With transition-state theory on RPBE//r²SCAN+rVV10, we obtain for the etch step (*Ge)2SiCl2 + Cl2(g) → (*Ge)SiCl3 + *GeCl (Cl2 breaking the Si-Ge back bond; once the site has reacted with 1 Cl2; Ge in place of two of the site's Si neighbours) on silicon (100)-(2×1) with a single chlorine on each dimer atom (cell area 1.18 nm²) (remark: r2SCAN+rVV10 missed its lab check on barriers; a lower path may exist; includes the strain of a crowded layer) a log10 of the rate of crossing the barrier in s⁻¹ (from the gas at 1 Torr, per free site, 25 °C) of -19.3, a log10 of the rate of crossing the barrier in s⁻¹ (from the gas at 1 Torr, per free site, 250 °C) of -10.0 and a log10 of the rate of crossing the barrier in s⁻¹ (from the gas at 1 Torr, per free site, 600 °C) of -4.9. Calculations on TiO2 in its rutile form ((110) film at +3% biaxial strain, space group Ima2) with LDA (remark: not checked against measurements) yield a strain energy relative to the stress-free cell of 79.5 meV per formula unit and a mean in-plane stress (positive if tensile) of 12.0 GPa. With optB88-vdW//rev-vdW-DF2, we obtain for N2_ads → 2 N_ads on Rh(111) (NH precoverage = 4.0 nm⁻²) (A = 1.01 nm²) (remark: the same calculation in rev-vdW-DF2 missed its lab check on clean surfaces' barriers) an activation barrier from the adsorbed reactant of 2.55 eV, a reverse activation barrier from the separately adsorbed products of 2.59 eV, an energy of the transition state relative to the gas-phase reactant of 2.00 eV and an energy of the transition state less that on the clean surface, both relative to the gas of 0.29 eV. Calculations on boron-doped wurtzite AlN (8.33% of cation sites) (stress-free, Al44B4N48 SQS supercell, one configuration, monodomain) with GGA-PBEsol (remark: not checked against measurements) yield an elastic constant C11 of 395 GPa, an elastic constant C12 of 140 GPa, an elastic constant C13 of 112 GPa, an elastic constant C33 of 367 GPa and an elastic constant C44 of 117 GPa. Calculations on gaseous GaMe2(OCH2CF3) (name: dimethyl(2,2,2-trifluoroethoxo)gallium) with ωB97M-V//ωB97X-D3(BJ) yield a Ga 4p share of the extra electron's orbital in the relaxed anion of 46 %, a Ga 4s share of the extra electron's orbital in the relaxed anion of 20 %, a C 2p share of the extra electron's orbital in the relaxed anion of 10 %, a H 1s share of the extra electron's orbital in the relaxed anion of 6 %, a O 2p share of the extra electron's orbital in the relaxed anion of 4 % and a share of the extra electron's orbital in the relaxed anion that lies outside the free atoms' occupied shells of 11 %. With RPBE on rescaled r²SCAN geometries, we obtain for (100) cleavage of PtAl2 in Fm-3m, #225 (fluorite-type structure, with a stepped cut in a cell of 4.17 × 8.34 Å) (remark: not checked against measurements) a relaxed work of separation (both faces together, for the lowest structure found in r2SCAN) of 2.80 J/m². Calculations on polar orthorhombic (Pca21) ZrO2 with uncompensated vacancies on 1.56% of the O sites ((111) film at -2% biaxial strain, Zr32O63 cell, single domain, axis 1 the long one and 3 along the polarization as counted from fluorite) with r²SCAN+rVV10 (remark: not checked against measurements) yield a piezoelectric constant d33,f of a clamped film (along its normal) of -3.50 pm/V. With HSE, we obtain for H_i defect in amorphous Ga-Zn oxide, cation ratio Ga:Zn = 2:1 (mean over samples, E_F = E_CBM, vs. ½H2) (remark: a learned potential made the glass; not checked against measurements) a formation energy at the most stable site (charge +1) of -0.34 eV and a formation energy at the most stable site (charge -1, counting only the hydride at -1) of 0.05 eV. With PBEsol + non-self-consistent spin-orbit coupling on rescaled r²SCAN geometries, we obtain for a free-standing [110] nanowire (d = 0.95 nm) of TaAs in I4_1md, #109 (longitudinal transport at 300 K, one 20-atom Ta10As10 unit per period) (remark: not checked against measurements; partly reconstructed from the ideal cut) a ballistic conductance (Fermi level shifted by -0.2 eV) of 1.95 G₀, a ballistic conductance (Fermi level shifted by -0.1 eV) of 1.75 G₀, a ballistic conductance (Fermi level shifted by +0.1 eV) of 1.89 G₀ and a ballistic conductance (Fermi level shifted by +0.2 eV) of 1.97 G₀. Calculations on an isolated K⁰–Os⁰ atom pair (energies in the center-of-mass system, collision at zero impact parameter, lowest state found) with scalar-relativistic PBE0 (remark: not checked against measurements) yield a distance of closest approach (at 300 eV) of 0.843 Å, a distance of closest approach (at 1000 eV) of 0.612 Å and a distance of closest approach (at 3000 eV) of 0.4338 Å. With LAK on r²SCAN geometries, we obtain for an In atom (bonded to 4 O; to 5 O without the defect; 2.57 Å from the defect) at an O vacancy (charge 0; the missing O was bonded to 2 In, 1 Ga and 1 Zn; nearest metals Zn at 1.8 Å, Ga at 1.9 Å, In at 2.6 Å, In at 2.6 Å and Ga at 3.3 Å) in amorphous InGaZnO4 of low density (4.75 g/cm³) (remark: such values missed their lab check, which had only other elements; a learned potential made the glass) a quadrupole coupling C_Q of ¹¹⁵In of 378 MHz. With RPBE at r²SCAN's lattice, we obtain for the fluorine-nitrogen pair (F_O–N_O) in wurtzite ZnO in P6_3mc, #186 (charge 0, Cs symmetry, local vibrational mode: the 3rd highest of 4, in a phonon gap) (remark: its lab check passed, but had no case like this) a harmonic wavenumber (72-site cell, one k-point) of 284 cm-1. Calculations on an isolated Cl⁰–Ba⁰ atom pair (energies in the center-of-mass system, collision at zero impact parameter, lowest state found) with scalar-relativistic ωB97M-V (remark: not checked against measurements) yield a distance of closest approach (at 1000 eV) of 0.592 Å and a distance of closest approach (at 3000 eV) of 0.4015 Å. Calculations on sodium diffusion via vacancies in CuAl2 in I4/mcm, #140 (at an Al lattice site with a paired Al vacancy, rich limits bounded by the pure elements or by spontaneously forming vacancies, no competing compounds included) with r²SCAN (remark: this method missed its lab check; an upper bound; diffusion in real samples may be far faster) yield an activation energy of diffusion with equilibrium vacancies (Cu-rich) of 1.64 eV and an activation energy of diffusion with equilibrium vacancies (Al-rich) of 1.88 eV. Calculations on a free-standing (100) film of 6 cation layers cut from antipolar orthorhombic (Pbca) HfO2 (indexed on a 10.0 × 5.2 × 5.0 Å cell, with 1 × (O added as a peroxide) on each face per 26 Å² cell) with one-shot HSE06 on r²SCAN+rVV10 orbitals and geometries (remark: this method missed its lab check; the k-mesh can miss a band edge) yield an ionisation energy (from the bulk band edge, mean of both faces) of 8.70 eV. Calculations on the reaction RuO4 → RuO3* + O* at a full inhibitor layer of methanethiol (bound by MeSH → CH3S* + ½ H2; 6.1 per nm²) on Cu(111) (clean surface) (1.48 nm² slab cell, gas phase at 10 Pa) with transition-state theory on optB88-vdW//r²SCAN+rVV10 (remark: not checked against measurements; the adsorbed precursor is ionized, so this holds only at about one per cell; with estimated vibrations) yield a log10 of the rate constant of the reaction from the adsorbed state in s⁻¹ (250 °C) of 9.7.